DFT results

PBEsol ΔSCF on r2SCAN+rVV10 geometries gives an N atom (bonded to 2 C and Si, and to Si of the surface) of intact adsorbed SiH3(NiPr2) on clean (010) face of orthorhombic NiSi (Pnma, shortest axis b) (adsorbed at a surface density of 0.89 × 10¹⁴ per cm²) (remark: its lab check passed, but had no case like this; the thin slab distorts; the surface is metastable, as it has a lower form) a N 1s BE (vs. EF, one-point calibration to experiment) of 399.46 eV.

PBEsol ΔSCF on r2SCAN+rVV10 geometries gives an N atom (in a molecule with no bond to the surface; bonded to H and 2 Si; accepting an H bond from O, donating an H bond to O) of intact adsorbed SiMe3(NHSiMe3) on a-InGaZnO4 (6.9 OH/nm²) (adsorbed at a surface density of 0.86 × 10¹⁴ per cm²) (remark: its lab check passed, but had no case like this; one small patch, and a learned potential made the glass; the surface is metastable, as it has a lower form) a N 1s BE (vs. E_vac of the adsorbate-free surface, one-point calibration to experiment) of 402.60 eV.

PBEsol ΔSCF on r2SCAN+rVV10 geometries predicts that a surface N atom (bonded to 2 Si, and to Ga of the adsorbate; 1.4 Å below the adsorbate-free surface's top heavy atom) beside the adsorbed product of the step N-H* + GaEt3 → N-GaEt2* + C2H6 on β-Si3N4 (0001) with surface densities of 6.0 nm⁻² for NH2 and 6.0 nm⁻² for NH (adsorbed at a surface density of 0.67 × 10¹⁴ per cm²) (remark: its lab check passed, but had no case like this; the product may have lower forms) has a N 1s BE (vs. E_vac of the adsorbate-free surface, one-point calibration to experiment) of 400.18 eV and a N 1s binding energy shift relative to the substrate peak of -0.37 eV.

PBEsol ΔSCF on r2SCAN+rVV10 geometries gives an N atom (in C6H18N3Zr; bonded to 2 C and Zr, and to Zr of the surface; N-C 1.46 to 1.47 Å, N-Zr 2.22 Å, N-surface Zr 2.37 Å) of reacted Zr(NMe2)4 (split into C6H18N3Zr (on O and Zr) and C2H6N (on Zr)) on clean monoclinic ZrO2(-111) surface (adsorbed at a surface density of 0.75 × 10¹⁴ per cm²) (remark: its lab check passed, but had no case like this; other products may be lower) a N 1s BE (vs. E_vac of the adsorbate-free surface, one-point calibration to experiment) of 403.02 eV.

PBEsol ΔSCF on r2SCAN+rVV10 geometries gives an N atom (in C2H7N, which has no bond to the surface; bonded to H and 2 C) of reacted Sn(NMe2)4 (split into C6H18N3Sn (on Ru) and C2H7N (with H from the slab, with no bond to the surface)) on Ru(0001), with a full layer of H in fcc hollows (coverage 0.99 per nm²) (remark: its lab check passed, but had no case like this; other products may be lower; a charge-transfer final state, so the main line may lie higher) a N 1s BE (vs. EF, one-point calibration to experiment) of 398.81 eV.

HSE06 ΔSCF on r2SCAN+rVV10 geometries predicts that an N atom (bonded to 2 C and Si) of intact adsorbed SiH3(NiPr2) on amorphous HfO2 with 6.7 OH per nm² (coverage 0.84 per nm²) (remark: its lab check passed, but had no case like this; one small patch, and a learned potential made the glass) has a N 1s BE (vs. E_vac of the adsorbate-free surface, one-point calibration to experiment) of 403.04 eV.

PBEsol ΔSCF on r2SCAN+rVV10 geometries gives an N atom (in C6H16HfN2; bonded to 2 C and Hf, and to Si of the surface) of reacted Hf(NEtMe)4 (split into C6H16HfN2 (on O and Si) and 2 × C3H8N (on Si)) on dehydrated amorphous SiO2 with strained, exposed Si sites and 1.4 free OH/nm² (adsorbed at a surface density of 0.69 × 10¹⁴ per cm²) (remark: its lab check passed, but had no case like this; one small patch, and a learned potential made the glass; the surface is metastable, as it has a lower form; other products may be lower) a N 1s BE (vs. E_vac of the adsorbate-free surface, one-point calibration to experiment) of 404.64 eV.

r2SCAN ΔSCF on r2SCAN+rVV10 geometries predicts that a surface N atom (bonded to 6 Ti; 2.3 Å below the surface's top heavy atom; one of 12 alike) of NH-terminated TiN(111) (1 ML of NH on the sites of the next N layer) (remark: its lab check passed, but had no case like this; an idealized termination) has a N 1s BE (vs. EF, one-point calibration to experiment) of 397.12 eV, a N 1s binding energy shift relative to the substrate peak of -0.10 eV, a N 1s BE shift from the substrate line (initial-state part only) of -0.13 eV and a core-hole screening contribution to the N 1s BE shift relative to the substrate signal of 0.03 eV.